Computed values

We ran DFT (PBEsol) on Fe3AlN4 [R3m] and found that its electronic density of states near the Fermi level (within about 0.2 eV) is 0.691 states/eV per atom, its near-E_F spin polarization is -3.98 % and its largest on-site spin moment is 0.129 Bohr magnetons.

We ran r2SCAN meta-GGA on ordered SrZr0.5Ti0.5O3 [P2_1/c] (remark: doubtful) and found that its harmonic average of the effective mass of holes over crystal directions is 2.563 m_0.

When Rb2CuPo2 [Ibam] is calculated with r2SCAN meta-GGA, the lattice constant a is 7.618 Å, the lattice parameter b is 14.89 Å, the c is 7.111 Å, the mass per unit volume is 5.371 g/cm³, the average nearest-neighbor distance ⟨d_NN⟩ is 3.087 Å and the shortest Po–neighbor distance in the first coordination shell is 2.713 Å.

We ran DFT-LDA on Zr6MnSn2 [P-62m] (at 8 GPa) and found that its electronic density of states near the Fermi level (within about 0.2 eV) is 1.067 states/eV per atom.

We ran HSE06+D3(BJ) on C16H6S6 [C2/c] (P = 6 GPa) and found that its m_e* is 2.15 m_0.

We ran MACE-MPA-0 (machine-learned potential) on Sb3Al5PAs7 [R3m] and found that its average volume per atom is 27.8 Å^3/atom.

We ran r²SCAN-L on Zr2Sn3S2Se8 [P3m1] (remark: doubtful: it includes the strain energy of another functional's geometry) and found that its heat of formation is -0.87 eV atom⁻¹.

When FeCoNi4Zn2C2 [I4/mmm] is calculated with DFT (PBEsol), the average volume per atom is 10.2 Å^3/atom.